TiBr4 adsorbed on a full inhibitor layer of butanethiol (bound by BuSH → C4H9S* + ½ H2; 6.1 per nm²) on bare Cu(111) surface (1.48 nm² surface unit cell, gas-phase pressure of 10 Pa) was studied in transition-state theory on optB88-vdW//r2SCAN+rVV10 (remark: not checked against measurements; with estimated vibrations), where its log10 of the equilibrium fractional coverage by the intact molecule, ignoring reactions (400 °C) equals -8.8. The reaction [C6H5FN]* + HfCl4 → Cl* + [C6H5FN]HfCl3 at a full inhibitor layer of FC6H4NH2 (bound by FC6H4NH2 + OH* → C6H5NF* + H2O; 3.3 per nm²) on a-HfO2 slab with 6.7 surface OH per nm² (1.19 nm² surface unit cell, gas-phase pressure of 10 Pa) was studied in transition-state theory on optB88-vdW//r2SCAN+rVV10 (remark: not checked against measurements; from a constrained structure, not a true saddle; one patch of a glass that a learned potential made; the constraint may raise the top; with estimated vibrations), where its log10 of the rate constant of the reaction from the adsorbed state in s⁻¹ (250 °C) equals 6.8. The reaction Ru(EtCp)(NC4H4) → C11H12NRu* + H* (by C-H scission, on the surface's metal atoms; Ru(EtCp)(NC4H4) = (ethylcyclopentadienyl)(pyrrolyl)ruthenium) at a full inhibitor layer of aniline (bound by aniline → C6H6N* + ½ H2; 4.5 per nm²) on clean TiN (100) facet (lateral cell area: 1.78 nm²) was studied in rev-vdW-DF2//r2SCAN+rVV10 (remark: not checked against measurements; from a constrained structure, not a true saddle; its electronic state is in doubt; the inhibitors move aside, over an unknown barrier), where its activation barrier (from the adsorbed state) equals 4.89 eV. Within r2SCAN+rVV10, the reaction Hf(OtBu)4 → C16H35HfO4* + H* (by C-H scission, on the surface's metal atoms; Hf(OtBu)4 = tetrakis(tert-butoxo)hafnium) on Ru(0001) with O adatoms occupying 25% of the hcp hollow sites in a (2×2) array (lateral cell area: 1.76 nm²) (remark: this method missed its lab check on barriers; includes a rearrangement of the surface) is found to have an activation barrier (from the adsorbed state) of 0.56 eV.